Compound	Symmetry	expt.	Functional	Result
Au9In4	P-43m	a = 9.843 Å (high-temperature form, Cu9Al4 type, X-ray powder diffraction), density 15.6 g/cm³ (Al4Cu9 type)	r2SCAN	lattice parameter a 9.942 Å; mass per unit volume 15.08 g/cm3; mean nearest-neighbor separation 2.819 Å; shortest In–X distance (X in the first shell) 2.810 Å; d_max from In to its first coordination shell 3.199 Å
Np2Rh2Zn	P4/mbm	-	PET-OMat-S (machine-learned potential)	bulk modulus B0 109 GPa